Relaxed structures from a DFT study of the aqueous cleavage of the Ge-Ge bond of Ge(OGeH3)2(GeH3)-GeH3 (a cluster model of germanium under its native oxide) by OH⁻; 3 further explicit waters

They can include metastable forms and fragments. Learned potentials proposed many of the starting structures.

The reactants' complex (5 Ge, 19 H and 6 O atoms, charge -1, singlet), relaxed in B3LYP-D4 in a continuum of water:
30
pbc="F F F"
Ge -2.615 1.367 -0.347
O -1.53 0.306 0.658
Ge -0.567 -1.113 0.061
Ge -2.057 -2.604 -1.199
O 0.667 -0.34 -1.039
Ge 0.905 -0.559 -2.831
Ge 0.603 -2.029 2.002
O 2.039 2.158 1.773
O 3.066 0.125 0.412
O 0.841 2.504 -0.563
O -0.375 1.738 2.782
H -2.05 1.425 -1.775
H -4.014 0.726 -0.323
H -2.593 2.731 0.355
H -2.585 -1.896 -2.46
H -1.305 -3.885 -1.605
H -3.241 -2.975 -0.287
H 2.396 -0.278 -3.058
H 0.002 0.466 -3.538
H 0.514 -2.004 -3.181
H 1.704 -2.982 1.502
H -0.415 -2.834 2.834
H 1.219 -0.926 2.873
H 2.592 2.888 2.083
H 2.749 0.907 0.96
H 2.285 -0.096 -0.135
H 0.691 1.564 -0.78
H 1.313 2.453 0.327
H -0.792 1.23 2.053
H 0.554 1.932 2.447

The products' complex (5 Ge, 19 H and 6 O atoms, charge -1, singlet), relaxed in B3LYP-D4 in a continuum of water:
30
pbc="F F F"
Ge 3.428 0.006 -1.269
O 2.695 -0.284 0.362
Ge 0.941 -0.098 0.801
Ge 0.588 -1.399 2.833
O 0.077 -0.834 -0.629
Ge -0.088 -2.593 -1.032
Ge -3.197 0.053 -0.103
O 0.503 1.58 0.864
O 0.212 3.083 -1.224
O -0.082 0.819 -2.827
O -1.321 2.108 2.684
H 4.941 -0.147 -1.039
H 2.896 -1.054 -2.249
H 3.066 1.428 -1.734
H -0.908 -1.417 3.191
H 1.075 -2.844 2.618
H 1.381 -0.763 3.99
H 1.297 -3.253 -0.908
H -1.092 -3.214 -0.045
H -0.61 -2.61 -2.476
H -3.076 -1.056 -1.16
H -4.69 0.355 0.138
H -2.5 1.329 -0.598
H -2.561 -0.414 1.216
H 0.322 2.49 -0.402
H -0.635 3.534 -1.097
H -0.032 0.182 -2.077
H -0.003 1.689 -2.373
H -2.001 1.43 2.563
H -0.629 1.893 1.98

An intermediate (5 Ge, 19 H and 6 O atoms, charge -1, singlet), relaxed in B3LYP-D4 in a continuum of water:
30
pbc="F F F"
Ge -0.36 -1.046 -2.294
O 0.313 -1.067 -0.625
Ge -0.44 0.25 0.759
Ge 1.449 -0.142 2.262
O -0.212 1.533 -0.548
Ge -1.254 2.997 -0.74
Ge -2.58 -0.936 0.894
O -1.221 1.591 1.994
O 2.948 -0.926 -0.992
O 2.429 1.845 -1.19
O 0.219 -3.457 0.555
H -0.349 -2.504 -2.803
H -1.804 -0.507 -2.26
H 0.527 -0.163 -3.194
H 0.912 -0.43 3.684
H 2.307 1.141 2.357
H 2.382 -1.309 1.876
H -2.732 2.601 -0.586
H -0.844 4.082 0.271
H -0.952 3.461 -2.179
H -3.758 -0.031 0.464
H -2.632 -2.216 0.032
H -2.846 -1.352 2.36
H -0.577 2.277 2.224
H 1.967 -1.018 -0.804
H 3.379 -1.149 -0.154
H 2.74 0.916 -1.137
H 1.468 1.77 -0.97
H -0.728 -3.642 0.644
H 0.25 -2.567 0.1

An intermediate (5 Ge, 19 H and 6 O atoms, charge -1, singlet), relaxed in B3LYP-D4 in a continuum of water:
30
pbc="F F F"
Ge 3.063 -2.167 -0.43
O 2.186 -0.609 -0.064
Ge 0.536 -0.418 0.618
Ge -0.158 -2.114 2.226
O -0.564 -0.329 -0.809
Ge -0.996 -1.705 -1.927
Ge -2.518 1.853 2.218
O 0.625 1.27 1.233
O 0.71 3.114 -0.854
O -1.81 2.015 -1.451
O 2.487 1.31 -2.106
H 2.042 -3.159 -1.007
H 4.132 -1.754 -1.449
H 3.668 -2.67 0.89
H -1.691 -2.184 2.193
H 0.461 -3.458 1.812
H 0.344 -1.691 3.614
H 0.113 -1.8 -2.986
H -1.085 -2.979 -1.071
H -2.347 -1.294 -2.525
H -3.51 0.604 2.356
H -3.329 2.776 3.244
H -3.268 2.445 0.922
H -0.25 1.512 1.657
H -0.189 2.893 -1.185
H 0.772 2.547 -0.051
H -1.385 1.153 -1.214
H -2.343 2.233 -0.665
H 1.874 2 -1.769
H 2.428 0.607 -1.423
